Relaxed structures from a DFT study of Mo on Ga's site in Ga3AlAs4 (P-43m)

They can include metastable forms and reference structures, such as a clean host or a free molecule. Learned potentials proposed many of the starting structures, and made any amorphous part.

A periodic cell (Al12As48Ga35Mo, atomic moments summing to 0.9 μB), relaxed in r2SCAN:
96
Lattice="5.6712 11.3425 5.6712 5.6712 5.6712 -11.3425 -5.6712 11.3425 -5.6712" pbc="T T T"
As 1.413 18.433 -15.593
Ga -0.003 14.178 -14.176
As 4.247 12.756 -12.752
As 1.417 15.591 -12.756
Ga 2.835 14.18 -11.334
Al 0.014 17.012 -11.337
Al 5.671 17.013 -11.34
Ga 2.846 19.849 -11.332
As 4.248 9.928 -9.922
As 1.405 12.764 -9.93
As 7.088 12.763 -9.923
As -1.417 15.601 -9.931
As 4.256 15.6 -9.921
As 1.418 18.432 -9.918
As 7.085 18.43 -9.921
As 4.261 21.271 -9.921
Mo 5.664 8.511 -8.507
Ga -2.835 11.346 -8.504
Ga 2.818 11.355 -8.501
Ga -0.003 14.182 -8.508
Ga 5.67 14.179 -8.503
Ga 2.834 17.012 -8.502
Ga 5.672 19.849 -8.502
Ga 2.833 22.683 -8.505
Ga 8.503 22.681 -8.504
As 4.249 7.086 -7.089
As 1.407 9.927 -7.085
As 7.086 9.923 -7.091
As -1.41 12.757 -7.088
As 4.25 12.763 -7.085
As 1.407 15.601 -7.086
As 7.085 15.599 -7.085
As 4.253 18.431 -7.087
As 9.92 18.43 -7.09
As 1.411 21.269 -7.087
As 7.08 21.272 -7.082
As 4.246 24.106 -7.087
Ga -2.832 8.51 -5.666
Ga 2.821 8.509 -5.661
Al 0.001 11.341 -5.665
Al 5.657 11.344 -5.668
Ga -2.823 14.181 -5.676
Ga 2.828 14.18 -5.673
Ga 8.503 14.175 -5.671
Al -0.003 17.019 -5.668
Al 5.666 17.012 -5.671
Al 11.325 17.01 -5.672
Ga 2.832 19.85 -5.673
Ga 8.492 19.844 -5.674
Al 5.66 22.688 -5.671
As 1.416 12.759 -4.253
As 7.083 12.754 -4.255
As -1.411 15.601 -4.253
As 4.25 15.596 -4.256
As 9.919 15.592 -4.253
As 1.416 18.434 -4.252
As 7.074 18.427 -4.253
As 4.249 21.27 -4.256
As 1.407 7.083 -4.249
As -1.412 9.924 -4.246
As 4.248 9.929 -4.25
Ga -0.001 2.837 -2.83
Ga 2.834 5.671 -2.835
Ga -0.001 8.501 -2.826
Ga 5.667 8.508 -2.836
Ga -2.829 11.338 -2.829
Ga 2.828 11.34 -2.83
Ga 0.003 14.18 -2.832
Ga 5.663 14.174 -2.838
Ga -2.824 17.025 -2.835
Ga 2.834 17.013 -2.835
Ga 8.489 17.001 -2.834
Ga 5.663 19.85 -2.836
Ga 0.005 19.855 -2.831
As 1.418 4.256 -1.414
As 4.251 7.089 -1.416
As 1.413 9.921 -1.411
As -1.409 12.759 -1.412
As 4.249 12.758 -1.416
As 1.416 15.6 -1.412
As 7.071 15.593 -1.411
As -1.408 18.436 -1.41
As 4.249 18.43 -1.415
As 1.418 21.276 -1.408
Al 0.009 5.677 -0.001
Ga 2.838 8.508 0.005
Al 5.67 11.345 0
Ga 2.831 14.176 0.003
Ga 8.498 14.179 0.002
Al 0.005 17.017 0.006
Al 5.66 17.013 0.005
As 4.259 9.928 1.418
As 7.083 12.759 1.421
As 4.249 15.593 1.42
As 1.42 18.435 1.421
Ga 2.834 11.339 2.835

A periodic cell (Al6As24Ga17Mo, charge +1, net moment 2 μB), relaxed in HSE06:
48
Lattice="-5.6712 -5.6712 5.6712 -5.6712 5.6712 5.6712 -5.6712 0 -11.3425" pbc="T T T"
As -7.101 1.409 -7.082
Ga -8.485 -2.808 -5.69
Al -11.323 0.017 -5.684
Al -5.639 -0.003 -5.665
Ga -8.526 2.862 -5.651
As -7.073 -1.414 -4.259
As -9.926 1.42 -4.253
As -9.92 -4.251 -4.25
Ga -8.477 0.022 -2.865
Mo -11.347 -2.824 -2.826
Ga -14.201 0.021 -2.807
Ga -2.832 -0.012 -2.837
Ga -11.34 2.845 -2.835
As -9.911 -1.404 -1.41
As -4.248 -1.421 -1.413
As -12.755 1.424 -1.416
As -7.08 1.416 -1.418
As -9.919 4.247 -1.412
Ga -8.483 -2.864 0.016
Al -11.359 0.017 0.013
Al -5.67 -0.007 -0.006
Al -0.028 0 -0.003
Ga -8.501 2.825 0.001
As -9.917 -4.255 1.424
As -12.752 -1.415 1.421
As -7.087 -1.416 1.414
As -9.919 1.412 1.419
As -4.263 1.414 1.413
As -7.086 4.249 1.412
Ga -11.333 -2.837 2.837
Ga -5.674 -2.838 2.831
Ga -8.503 -0.008 2.834
Ga -2.85 -0.019 2.807
Ga -11.329 2.835 2.837
Ga -5.677 2.835 2.832
Ga -14.162 -0.015 2.864
As -7.09 -4.255 4.246
As -9.923 -1.414 4.255
As -4.26 -1.418 4.254
As -12.744 1.414 4.255
As -7.087 1.413 4.25
As -4.266 4.259 4.261
Ga -8.525 -2.862 5.651
Al -11.34 -0.006 5.677
Ga -8.507 2.825 5.668
As -7.097 -1.406 7.082
As -9.927 1.415 7.088
As -7.089 4.247 7.084

A periodic cell (Al6As24Ga17Mo, net moment 1 μB), relaxed in HSE06:
48
Lattice="-5.6712 -5.6712 5.6712 -5.6712 5.6712 5.6712 -5.6712 0 -11.3425" pbc="T T T"
Ga -8.507 -0.018 -8.502
As -7.09 1.407 -7.084
Ga -8.486 -2.834 -5.685
Al -11.328 0.002 -5.671
Al -5.649 -0.005 -5.675
Ga -8.513 2.836 -5.665
As -9.914 -4.255 -4.259
As -7.071 -1.416 -4.262
As -9.919 1.415 -4.252
As -12.754 4.248 -4.256
Mo -11.34 -2.839 -2.834
Ga -8.481 0.007 -2.843
Ga -2.825 -0.011 -2.84
Ga -11.334 2.834 -2.837
As -9.912 -1.419 -1.425
As -4.245 -1.423 -1.417
As -12.75 1.415 -1.424
As -7.064 1.421 -1.429
As -9.912 4.249 -1.421
Ga -8.486 -2.842 -0.004
Al -11.341 0 -0.007
Al -5.663 -0.004 -0.004
Al -0.006 -0.002 -0.001
Ga -8.496 2.825 -0.01
As -9.904 -4.261 1.409
As -12.743 -1.425 1.408
As -7.08 -1.419 1.415
As -9.919 1.412 1.412
As -4.249 1.405 1.415
As -7.077 4.247 1.407
Ga -11.319 -2.839 2.821
Ga -5.673 -2.84 2.837
Ga -14.164 -0.013 2.823
Ga -8.499 -0.005 2.829
Ga -11.333 2.831 2.833
Ga -5.662 2.831 2.83
As -9.915 -1.418 4.248
As -12.747 1.406 4.249
As -7.078 1.41 4.25
As -7.088 -4.259 4.251
As -4.258 -1.425 4.258
As -4.255 4.256 4.256
Ga -8.509 -2.843 5.664
Al -11.334 -0.003 5.667
Ga -8.499 2.826 5.67
As -7.086 -1.419 7.086
As -9.927 1.418 7.089
Ga -8.512 0.006 8.505

A periodic cell (Al6As24Ga17Mo, charge -3, net moment 4 μB), relaxed in HSE06:
48
Lattice="-5.6712 -5.6712 5.6712 -5.6712 5.6712 5.6712 -5.6712 0 -11.3425" pbc="T T T"
Ga -8.51 -0.03 -8.456
As -9.929 -1.463 -7.051
As -7.112 1.344 -7.044
Ga -8.484 -2.914 -5.663
Al -5.689 -0.029 -5.663
Ga -8.509 2.759 -5.697
As -9.886 -4.319 -4.306
As -4.231 1.394 -4.279
As -12.74 4.257 -4.25
As -7.08 -1.461 -4.239
As -9.93 1.391 -4.244
Mo -11.338 -2.835 -2.837
Ga -8.483 -0.009 -2.811
Ga -2.829 -0.015 -2.845
Ga -11.334 2.798 -2.843
As -9.853 -1.381 -1.367
As -4.257 -1.399 -1.408
As -12.736 1.389 -1.442
As -7.048 1.452 -1.426
As -9.923 4.26 -1.439
Ga -8.479 -2.802 0.002
Al -16.973 -0.026 -0.021
Al -11.3 -0.006 -0.015
Al -5.662 0.014 0.006
Ga -8.508 2.856 -0.019
As -12.733 -1.46 1.359
As -7.054 -1.394 1.448
As -9.92 1.435 1.423
As -4.216 1.395 1.405
As -7.071 4.27 1.396
Ga -11.315 -2.828 2.785
Ga -14.153 -0.029 2.765
Ga -8.497 0.017 2.831
Ga -5.648 2.826 2.792
Ga -5.678 -2.832 2.868
Ga -11.343 2.824 2.861
As -9.942 -1.396 4.216
As -12.774 1.394 4.249
As -7.068 1.439 4.231
As -4.24 4.213 4.224
As -7.089 -4.282 4.259
Ga -8.506 -2.806 5.649
Al -11.336 0.013 5.652
Al -5.688 -0.005 5.666
Ga -8.486 2.856 5.669
As -7.132 -1.38 7.017
As -9.944 1.451 7.078
Ga -8.508 -0.007 8.46

A periodic cell (Al6As24Ga17Mo, charge -2, net moment 1 μB), relaxed in HSE06:
48
Lattice="-5.6712 -5.6712 5.6712 -5.6712 5.6712 5.6712 -5.6712 0 -11.3425" pbc="T T T"
Ga -8.512 -0.019 -8.473
As -9.933 -1.438 -7.073
As -7.145 1.393 -7.032
Ga -8.467 -2.866 -5.696
Al -5.689 -0.011 -5.67
Ga -8.527 2.821 -5.662
Al -11.346 -0.026 -5.641
As -9.884 -4.228 -4.288
As -12.742 4.265 -4.258
As -12.689 -1.473 -4.221
As -7.079 -1.433 -4.25
As -9.927 1.405 -4.236
Mo -11.362 -2.964 -2.82
Ga -8.513 -0.031 -2.809
Ga -2.829 -0.005 -2.845
Ga -11.332 2.821 -2.84
As -9.962 -1.479 -1.486
As -12.733 1.396 -1.453
As -4.253 -1.415 -1.408
As -7.064 1.437 -1.444
As -9.915 4.268 -1.432
Al -11.302 -0.029 -0.054
Ga -8.509 -2.803 -0.04
Al -16.972 0.011 -0.003
Al -5.673 0.018 -0.001
Ga -8.503 2.837 -0.021
As -9.898 -4.265 1.39
As -12.729 -1.427 1.384
As -7.08 -1.419 1.416
As -9.932 1.419 1.405
As -4.236 1.403 1.406
As -7.071 4.258 1.393
Ga -11.311 -2.834 2.803
Ga -5.677 -2.842 2.848
Ga -14.161 -0.001 2.774
Ga -8.491 0.022 2.823
Ga -11.344 2.828 2.843
Ga -5.649 2.834 2.814
As -9.904 -1.412 4.234
As -7.055 1.42 4.248
As -7.098 -4.266 4.258
As -12.753 1.398 4.254
Ga -8.48 -2.8 5.687
Al -11.319 0.012 5.656
Ga -8.486 2.838 5.671
As -9.921 1.431 7.09
Ga -8.473 -0.034 8.454
As -9.919 -1.421 9.911

A periodic cell (Al6As24Ga17Mo, charge -2, net moment 5 μB), relaxed in HSE06:
48
Lattice="-5.6712 -5.6712 5.6712 -5.6712 5.6712 5.6712 -5.6712 0 -11.3425" pbc="T T T"
Ga -8.517 -0.037 -8.461
As -9.94 -1.462 -7.055
As -7.137 1.338 -7.045
Ga -8.484 -2.892 -5.664
Al -5.699 -0.021 -5.676
Ga -8.509 2.778 -5.695
As -9.861 -4.323 -4.308
As -7.082 -1.446 -4.234
As -9.93 1.397 -4.247
As -12.743 4.26 -4.25
Mo -11.338 -2.865 -2.836
Ga -5.675 -2.842 -2.812
Ga -8.492 -0.005 -2.813
Ga -2.826 -0.004 -2.845
Ga -11.333 2.81 -2.843
As -9.863 -1.377 -1.382
As -4.245 -1.417 -1.41
As -12.734 1.396 -1.441
As -7.044 1.441 -1.433
As -9.921 4.261 -1.438
Ga -8.496 -2.803 -0.009
Al -16.964 -0.018 -0.007
Al -11.3 -0.011 -0.022
Al -5.657 0.011 0.005
Ga -8.507 2.839 -0.026
As -9.907 -4.274 1.389
As -12.725 -1.46 1.367
As -7.065 -1.409 1.436
As -9.928 1.44 1.424
As -4.219 1.402 1.406
As -7.076 4.254 1.393
Ga -11.31 -2.835 2.793
Ga -14.15 -0.034 2.771
Ga -8.496 0.025 2.828
Ga -5.645 2.831 2.794
Ga -5.682 -2.838 2.861
As -9.928 -1.408 4.221
As -12.772 1.403 4.248
As -7.062 1.443 4.229
As -4.24 4.228 4.219
As -7.086 -4.276 4.265
Ga -8.494 -2.803 5.661
Al -11.337 0.011 5.651
Al -5.691 -0.009 5.675
Ga -8.485 2.839 5.679
As -7.124 -1.377 7.034
As -9.947 1.439 7.086
Ga -8.498 -0.007 8.465

A periodic cell (Al6As24Ga17Mo, charge +2, net moment 1 μB), relaxed in HSE06 with forces of up to 0.12 eV/Å left:
48
Lattice="-5.6712 -5.6712 5.6712 -5.6712 5.6712 5.6712 -5.6712 0 -11.3425" pbc="T T T"
As -7.045 1.393 -7.131
Ga -8.473 -2.791 -5.703
Al -11.308 0.014 -5.699
Al -5.606 -0.014 -5.66
Ga -8.523 2.886 -5.65
As -7.061 -1.42 -4.267
As -9.907 1.408 -4.269
As -9.97 -4.265 -4.2
As -12.739 -1.409 -4.23
Ga -8.449 0.026 -2.883
Mo -11.344 -2.816 -2.826
Ga -14.216 0.025 -2.795
Ga -2.828 -0.015 -2.842
Ga -11.329 2.843 -2.844
As -9.928 -1.405 -1.445
As -4.241 -1.423 -1.42
As -12.755 1.417 -1.414
As -7.076 1.412 -1.42
As -9.908 4.236 -1.417
Ga -8.461 -2.89 0.018
Al -11.361 0.017 0.02
Al -5.66 -0.01 -0.019
Al -0.048 -0.007 -0.017
Ga -8.486 2.821 0.005
As -9.912 -4.248 1.426
As -12.735 -1.423 1.425
As -7.083 -1.409 1.398
As -9.905 1.402 1.41
As -4.269 1.414 1.419
As -7.081 4.248 1.413
Ga -5.672 -2.841 2.811
Ga -8.495 -0.014 2.831
Ga -2.857 -0.034 2.781
Ga -11.307 2.831 2.824
Ga -5.687 2.829 2.837
Ga -11.321 -2.841 2.851
Ga -14.14 -0.029 2.882
As -7.082 -4.251 4.232
As -4.261 -1.428 4.244
As -12.723 1.415 4.239
As -9.913 -1.406 4.262
As -7.088 1.404 4.255
As -4.272 4.257 4.258
Ga -8.536 -2.891 5.635
Al -11.338 -0.009 5.679
Ga -8.511 2.819 5.659
As -9.921 1.409 7.084
As -7.085 4.236 7.08

A periodic cell (Al6As24Ga17Mo, charge -1, net moment 2 μB), relaxed in HSE06:
48
Lattice="-5.6712 -5.6712 5.6712 -5.6712 5.6712 5.6712 -5.6712 0 -11.3425" pbc="T T T"
As -7.083 -1.388 -9.915
Ga -8.525 0.004 -8.473
As -7.185 1.405 -6.978
Al -11.329 -5.651 -5.675
Ga -8.452 -2.836 -5.72
Al -11.343 -0.015 -5.651
Al -5.68 0.007 -5.656
Ga -8.564 2.844 -5.619
As -9.859 -4.223 -4.33
As -12.694 -1.461 -4.228
As -7.081 -1.42 -4.246
As -9.951 1.411 -4.222
Mo -11.36 -2.988 -2.807
Ga -8.521 -0.019 -2.813
Ga -2.835 -0.001 -2.838
Ga -11.344 2.841 -2.831
As -9.964 -1.456 -1.454
As -4.257 -1.413 -1.408
As -12.734 1.405 -1.447
As -7.082 1.43 -1.433
As -9.926 4.285 -1.428
Ga -8.511 -2.806 -0.018
Al -11.331 -0.019 -0.027
Al -5.675 0.018 0.001
Ga -8.51 2.848 -0.018
As -9.908 -4.252 1.409
As -12.746 -1.418 1.411
As -7.086 -1.409 1.417
As -9.928 1.42 1.405
As -4.248 1.42 1.411
As -7.08 4.258 1.406
Ga -11.325 -2.831 2.823
Ga -5.684 -2.839 2.844
Ga -14.167 0.019 2.796
Ga -8.501 0.018 2.833
Ga -11.343 2.832 2.84
Ga -5.662 2.839 2.832
As -9.918 -1.406 4.249
As -7.104 -4.254 4.259
As -4.268 -1.429 4.259
As -12.756 1.414 4.262
As -7.074 1.423 4.261
Ga -8.491 -2.801 5.684
Al -11.331 0.014 5.669
Ga -8.496 2.847 5.682
As -9.921 1.427 7.099
Ga -8.477 -0.026 8.47
As -9.927 -1.407 9.922

A periodic cell (Al6As24Ga17Mo, charge -1, net moment 4 μB), relaxed in HSE06 with forces of up to 0.15 eV/Å left:
48
Lattice="-5.6712 -5.6712 5.6712 -5.6712 5.6712 5.6712 -5.6712 0 -11.3425" pbc="T T T"
As -7.08 -1.382 -9.91
Ga -8.518 0.025 -8.477
As -9.907 -1.432 -7.076
As -7.186 1.416 -6.985
Al -11.325 -5.642 -5.674
Ga -8.429 -2.849 -5.721
Al -5.688 0.024 -5.664
Ga -8.583 2.823 -5.621
As -9.843 -4.232 -4.348
As -7.063 -1.427 -4.247
As -9.958 1.382 -4.212
Mo -11.348 -2.891 -2.821
Ga -5.669 -2.839 -2.817
Ga -8.503 -0.035 -2.81
Ga -2.837 -0.011 -2.839
Ga -11.342 2.838 -2.834
As -12.724 1.381 -1.458
As -7.082 -4.255 -1.399
As -4.255 -1.411 -1.398
As -7.085 1.431 -1.431
As -9.93 4.29 -1.431
As -9.851 -1.444 -1.341
Al -11.318 -0.028 -0.008
Al -5.684 0.01 0.005
Ga -8.518 2.852 -0.021
Ga -8.454 -2.82 0.051
As -9.91 -4.255 1.42
As -12.776 -1.423 1.402
As -9.932 1.431 1.411
As -4.254 1.418 1.399
As -7.083 4.26 1.398
As -7.053 -1.404 1.468
Ga -11.352 -2.83 2.803
Ga -14.171 0.034 2.804
Ga -8.501 0.029 2.836
Ga -5.667 2.836 2.817
Ga -5.659 -2.839 2.867
As -7.104 -4.26 4.247
As -9.953 -1.402 4.204
As -7.071 1.432 4.261
As -4.274 4.25 4.25
Ga -8.552 -2.822 5.617
Al -11.325 0.008 5.666
Al -5.684 -0.031 5.678
Ga -8.49 2.852 5.688
As -7.145 -1.455 7.009
As -9.919 1.427 7.1
Ga -8.499 -0.041 8.476

A periodic cell (Al6As24Ga17Mo, charge +1, net moment 2 μB), relaxed in DD-RSH-CAM with forces of up to 0.10 eV/Å left:
48
Lattice="-5.6712 -5.6712 5.6712 -5.6712 5.6712 5.6712 -5.6712 0 -11.3425" pbc="T T T"
As -7.092 1.41 -7.084
Ga -8.489 -2.81 -5.687
Al -11.321 0.016 -5.683
Al -5.639 -0.001 -5.666
Ga -8.523 2.861 -5.654
As -7.07 -1.411 -4.263
As -9.927 1.419 -4.256
As -9.93 -4.25 -4.248
As -4.249 1.415 -4.249
Ga -8.48 0.018 -2.865
Mo -11.347 -2.823 -2.825
Ga -14.198 0.017 -2.808
Ga -2.832 -0.011 -2.837
Ga -11.34 2.844 -2.835
As -9.92 -1.404 -1.41
As -4.251 -1.418 -1.41
As -12.755 1.422 -1.413
As -7.079 1.412 -1.416
As -9.922 4.25 -1.41
Ga -8.486 -2.864 0.012
Al -11.361 0.016 0.012
Al -5.67 -0.007 -0.006
Al -0.029 0.001 -0.002
Ga -8.502 2.825 0
As -12.751 -1.412 1.419
As -7.086 -1.413 1.409
As -9.922 1.408 1.415
As -4.266 1.412 1.412
As -7.084 4.251 1.409
Ga -11.334 -2.836 2.839
Ga -5.673 -2.838 2.83
Ga -8.503 -0.009 2.834
Ga -2.848 -0.016 2.808
Ga -11.329 2.836 2.836
Ga -5.676 2.836 2.834
Ga -14.165 -0.012 2.863
As -7.087 -4.256 4.248
As -9.924 -1.411 4.259
As -4.261 -1.415 4.256
As -12.74 1.412 4.257
As -7.085 1.409 4.254
As -4.269 4.262 4.265
Ga -8.522 -2.862 5.654
Al -11.34 -0.006 5.677
Ga -8.506 2.825 5.668
As -7.088 -1.407 7.083
As -9.927 1.411 7.086
As -7.087 4.249 7.082

A periodic cell (Al6As24Ga17Mo, net moment 1 μB), relaxed in DD-RSH-CAM:
48
Lattice="-5.6712 -5.6712 5.6712 -5.6712 5.6712 5.6712 -5.6712 0 -11.3425" pbc="T T T"
Ga -8.505 -0.018 -8.5
As -7.081 1.408 -7.088
Ga -8.491 -2.835 -5.682
Al -11.328 0.001 -5.669
Al -5.65 -0.004 -5.676
Ga -8.509 2.835 -5.668
As -9.923 -4.253 -4.255
As -12.749 -1.42 -4.253
As -7.07 -1.414 -4.265
As -9.919 1.414 -4.256
As -12.751 4.25 -4.259
Mo -11.34 -2.838 -2.833
Ga -8.483 0.006 -2.842
Ga -2.825 -0.01 -2.84
Ga -11.334 2.834 -2.837
As -15.599 -1.412 -1.412
As -9.92 -1.42 -1.428
As -4.248 -1.421 -1.415
As -12.749 1.414 -1.419
As -7.062 1.418 -1.427
As -9.915 4.252 -1.419
Ga -8.489 -2.843 -0.007
Al -11.341 -0.001 -0.009
Al -5.662 -0.003 -0.005
Al -0.005 -0.001 0
Ga -8.496 2.825 -0.01
As -9.907 -4.264 1.406
As -12.739 -1.423 1.406
As -7.08 -1.416 1.409
As -9.922 1.409 1.408
As -4.25 1.402 1.413
As -7.074 4.249 1.405
Ga -11.318 -2.838 2.823
Ga -5.675 -2.839 2.836
Ga -14.166 -0.012 2.821
Ga -8.499 -0.005 2.829
Ga -11.334 2.832 2.833
Ga -5.661 2.831 2.831
As -7.085 -4.262 4.255
As -9.916 -1.416 4.253
As -4.262 -1.423 4.261
As -12.745 1.403 4.25
As -7.075 1.407 4.253
Ga -8.506 -2.843 5.667
Al -11.334 -0.002 5.667
Ga -8.498 2.825 5.67
As -9.929 1.416 7.087
Ga -8.51 0.005 8.504

A periodic cell (Al6As24Ga17Mo, charge -2, net moment 1 μB), relaxed in DD-RSH-CAM with forces of up to 0.10 eV/Å left:
48
Lattice="-5.6712 -5.6712 5.6712 -5.6712 5.6712 5.6712 -5.6712 0 -11.3425" pbc="T T T"
As -7.068 -1.401 -9.931
Ga -8.51 -0.019 -8.471
As -9.937 -1.436 -7.07
As -7.137 1.392 -7.033
Ga -8.47 -2.866 -5.695
Al -5.69 -0.01 -5.67
Ga -8.523 2.823 -5.664
Al -11.347 -0.026 -5.641
As -9.893 -4.225 -4.285
As -7.078 -1.431 -4.251
As -12.682 -1.473 -4.22
As -9.928 1.404 -4.242
Mo -11.366 -2.963 -2.818
Ga -8.517 -0.032 -2.81
Ga -2.829 -0.005 -2.845
Ga -11.331 2.822 -2.84
As -9.969 -1.48 -1.488
As -4.255 -1.414 -1.405
As -12.73 1.393 -1.448
As -7.063 1.433 -1.443
As -9.918 4.272 -1.43
Al -11.3 -0.031 -0.055
Ga -8.512 -2.802 -0.042
Al -16.97 0.013 -0.001
Al -5.672 0.018 -0.002
Ga -8.503 2.837 -0.023
As -9.901 -4.267 1.386
As -12.725 -1.424 1.383
As -7.078 -1.416 1.411
As -9.934 1.417 1.402
As -4.236 1.4 1.403
As -7.069 4.26 1.39
Ga -11.31 -2.835 2.804
Ga -5.677 -2.843 2.847
Ga -14.164 -0.001 2.772
Ga -8.491 0.023 2.823
Ga -11.344 2.827 2.843
Ga -5.649 2.833 2.813
As -9.906 -1.41 4.238
As -7.095 -4.269 4.262
As -12.753 1.394 4.256
As -7.052 1.418 4.251
Ga -8.477 -2.799 5.689
Al -11.319 0.012 5.657
Ga -8.484 2.837 5.672
As -9.922 1.426 7.089
Ga -8.469 -0.036 8.455
As -9.921 -1.418 9.913

A periodic cell (Al6As24Ga17Mo, charge +3), relaxed in DD-RSH-CAM:
48
Lattice="-5.6712 -5.6712 5.6712 -5.6712 5.6712 5.6712 -5.6712 0 -11.3425" pbc="T T T"
As -7.034 1.462 -7.132
Ga -8.453 -2.76 -5.724
Al -11.304 0.026 -5.698
Al -5.595 -0.014 -5.647
Ga -8.551 2.911 -5.624
As -7.06 -1.408 -4.264
As -9.922 1.408 -4.26
As -9.988 -4.197 -4.201
As -12.737 -1.442 -4.226
Ga -8.444 0.042 -2.891
Mo -11.344 -2.805 -2.826
Ga -2.831 -0.022 -2.836
Ga -11.336 2.844 -2.84
Ga -5.668 2.828 -2.81
As -9.943 -1.433 -1.437
As -4.247 -1.42 -1.416
As -12.755 1.416 -1.413
As -7.076 1.402 -1.397
As -9.925 4.238 -1.41
Ga -8.45 -2.896 0.045
Al -11.38 0.029 0.029
Al -5.658 -0.017 -0.009
Al -0.072 -0.011 -0.025
Ga -8.492 2.82 0.01
As -9.924 -4.242 1.434
As -12.743 -1.41 1.428
As -7.077 -1.402 1.406
As -9.902 1.393 1.406
As -4.28 1.425 1.428
As -7.089 4.25 1.414
Ga -5.667 -2.842 2.807
Ga -8.505 -0.025 2.836
Ga -2.873 -0.045 2.758
Ga -11.3 2.829 2.819
Ga -5.707 2.827 2.848
Ga -14.134 -0.04 2.915
As -7.084 -4.239 4.237
As -12.726 1.43 4.244
As -9.933 -1.401 4.265
As -4.269 -1.413 4.251
As -7.104 1.392 4.265
As -4.284 4.264 4.265
Ga -8.564 -2.897 5.621
Al -11.355 -0.015 5.678
Ga -8.518 2.82 5.658
As -9.932 1.402 7.067
As -7.082 4.237 7.08
Ga -8.566 0.043 8.564

A periodic cell (Al6As24Ga17Mo, charge -3, net moment 4 μB), relaxed in DD-RSH-CAM:
48
Lattice="-5.6712 -5.6712 5.6712 -5.6712 5.6712 5.6712 -5.6712 0 -11.3425" pbc="T T T"
Ga -8.509 -0.03 -8.457
As -9.93 -1.459 -7.049
As -7.108 1.338 -7.039
Ga -8.485 -2.914 -5.663
Al -5.689 -0.03 -5.658
Ga -8.508 2.759 -5.698
As -9.89 -4.324 -4.31
As -4.232 1.393 -4.281
As -12.737 4.262 -4.253
As -7.081 -1.459 -4.239
As -9.933 1.389 -4.248
Mo -11.338 -2.838 -2.836
Ga -5.673 -2.846 -2.808
Ga -8.486 -0.008 -2.811
Ga -2.828 -0.019 -2.845
Ga -11.334 2.799 -2.843
As -9.86 -1.375 -1.363
As -4.258 -1.4 -1.405
As -12.733 1.388 -1.437
As -7.046 1.446 -1.425
As -9.926 4.265 -1.437
Ga -8.482 -2.8 0.001
Al -16.973 -0.026 -0.025
Al -11.298 -0.001 -0.01
Al -5.663 0.011 0.005
Ga -8.508 2.856 -0.023
As -12.733 -1.456 1.357
As -7.052 -1.395 1.445
As -9.919 1.437 1.423
As -4.217 1.393 1.4
As -7.07 4.269 1.393
Ga -11.317 -2.828 2.785
Ga -14.155 -0.028 2.766
Ga -8.497 0.014 2.831
Ga -5.646 2.826 2.791
Ga -5.676 -2.833 2.869
As -9.945 -1.397 4.22
As -7.068 1.441 4.231
As -4.24 4.216 4.223
As -7.088 -4.284 4.261
As -12.772 1.392 4.253
Ga -8.504 -2.804 5.65
Al -11.336 0.009 5.652
Al -5.689 0 5.661
Ga -8.486 2.856 5.672
As -7.125 -1.375 7.014
As -9.946 1.445 7.077
Ga -8.504 -0.007 8.46

A periodic cell (Al6As24Ga17Mo, charge +2, net moment 1 μB), relaxed in DD-RSH-CAM with forces of up to 0.14 eV/Å left:
48
Lattice="-5.6712 -5.6712 5.6712 -5.6712 5.6712 5.6712 -5.6712 0 -11.3425" pbc="T T T"
As -7.03 1.393 -7.124
Ga -8.474 -2.797 -5.696
Al -11.305 0.015 -5.7
Al -5.603 -0.014 -5.659
Ga -8.522 2.88 -5.656
As -7.056 -1.418 -4.27
As -9.908 1.403 -4.269
As -9.986 -4.264 -4.207
As -12.723 -1.409 -4.238
Ga -8.453 0.016 -2.879
Mo -11.344 -2.814 -2.826
Ga -14.211 0.015 -2.799
Ga -2.828 -0.012 -2.842
Ga -11.328 2.841 -2.844
As -9.944 -1.406 -1.438
As -4.244 -1.418 -1.417
As -12.754 1.412 -1.413
As -7.076 1.407 -1.418
As -9.909 4.241 -1.42
Ga -8.464 -2.885 0.011
Al -11.363 0.018 0.021
Al -5.661 -0.01 -0.017
Al -0.051 -0.007 -0.017
Ga -8.486 2.822 0.004
As -9.914 -4.246 1.422
As -12.734 -1.423 1.419
As -7.081 -1.408 1.395
As -9.908 1.401 1.407
As -4.273 1.411 1.417
As -7.078 4.253 1.41
Ga -5.67 -2.841 2.811
Ga -8.495 -0.014 2.831
Ga -2.857 -0.029 2.788
Ga -11.307 2.831 2.825
Ga -5.686 2.829 2.836
Ga -11.323 -2.84 2.851
Ga -14.14 -0.023 2.874
As -7.081 -4.248 4.236
As -12.719 1.412 4.242
As -9.914 -1.405 4.265
As -4.261 -1.428 4.251
As -7.085 1.403 4.258
As -4.277 4.259 4.262
Ga -8.534 -2.886 5.642
Al -11.337 -0.01 5.678
Ga -8.512 2.82 5.659
As -9.921 1.404 7.082
As -7.084 4.241 7.082

A periodic cell (Al6As24Ga17Mo, charge -1, net moment 2 μB), relaxed in DD-RSH-CAM:
48
Lattice="-5.6712 -5.6712 5.6712 -5.6712 5.6712 5.6712 -5.6712 0 -11.3425" pbc="T T T"
As -7.08 -1.384 -9.918
Ga -8.523 0.006 -8.472
As -7.183 1.405 -6.972
Al -11.327 -5.648 -5.673
Ga -8.451 -2.834 -5.722
Al -11.344 -0.015 -5.652
Al -5.681 0.008 -5.656
Ga -8.565 2.848 -5.617
As -9.865 -4.217 -4.333
As -12.683 -1.463 -4.226
As -7.078 -1.417 -4.247
As -9.955 1.409 -4.225
Mo -11.363 -2.995 -2.804
Ga -8.523 -0.021 -2.814
Ga -2.835 -0.002 -2.838
Ga -11.344 2.842 -2.831
As -9.973 -1.457 -1.458
As -4.26 -1.412 -1.406
As -12.73 1.401 -1.444
As -7.081 1.426 -1.432
As -9.928 4.29 -1.426
Ga -8.515 -2.804 -0.022
Al -11.329 -0.021 -0.028
Al -5.675 0.018 0.001
Ga -8.511 2.848 -0.02
As -9.909 -4.254 1.406
As -12.743 -1.415 1.411
As -7.085 -1.408 1.413
As -9.931 1.417 1.401
As -4.248 1.418 1.408
As -7.077 4.26 1.404
Ga -11.324 -2.831 2.824
Ga -5.684 -2.84 2.843
Ga -14.171 0.022 2.793
Ga -8.501 0.017 2.833
Ga -11.344 2.83 2.84
Ga -5.661 2.839 2.832
As -7.103 -4.257 4.262
As -9.92 -1.404 4.253
As -4.271 -1.426 4.26
As -12.756 1.411 4.265
As -7.072 1.42 4.264
Ga -8.487 -2.799 5.688
Al -11.332 0.014 5.67
Ga -8.495 2.847 5.684
As -9.921 1.422 7.098
Ga -8.473 -0.03 8.47
As -9.93 -1.403 9.924
